First-principles data

When the reaction F(g) → F(surface) on initially clean Au(111) after adsorption of 6.9 F atoms per nm² (periodic surface cell, 0.87 nm² in area) is calculated with r2SCAN+rVV10 (remark: this method missed its lab check; a rebuilt layer, which a real surface needn't reach), the mean reaction energy between zero coverage and this coverage is -2.72 eV. We ran HSE06//r2SCAN+rVV10 on the reaction N(surface) + 3/2 F2(g) → 3 F(surface) + 1/2 N2(g) on GaN(10-10), with one F on each top Ga and one H on each top N, after replacing 6.1 N per nm² by 3 F each (0.99 nm² cell) (remark: not checked against measurements) and found that its mean reaction energy between zero coverage and this coverage is -9.03 eV. When the reaction 1/2 F2(g) → F(surface) on 29.8 F/nm² adsorbed on the initially bare 4H-SiC (11-20) surface (periodic surface cell, 1.07 nm² in area) is calculated with r2SCAN+rVV10 (remark: this method missed its lab check on metals; a rebuilt layer, which a real surface needn't reach), the mean reaction energy between zero coverage and this coverage is -4.05 eV and the average reaction energy from 22.4 per nm² to this coverage is -3.55 eV.